With HSEsol, we obtain for Hf2Zr16Zn3N3 in #1 (pair in the middle configuration) (remark: doubtful: it includes the strain energy of another functional's geometry) an E_int of the pair (< 0 for attraction) of 0.054 eV.
With r2SCAN+D3(BJ), we obtain for In8BiAs9 in P1 (close pair) (remark: doubtful: it includes the strain energy of another functional's geometry) an E_int of the pair (< 0 for attraction) of 0.005 eV.
Calculations on Hf13Re2Te10 in #1 (short dopant–dopant distance) with HSE (remark: doubtful: it includes the strain energy of another functional's geometry) yield an E_int of the pair (< 0 for attraction) of 1.524 eV.
With HSE06+D3(BJ), we obtain for Nb2Sn4S6Se5Cl in #156 (distant dopant pair) (remark: doubtful: it includes the strain energy of another functional's geometry) an E_int of the pair (< 0 for attraction) of -0.030 eV.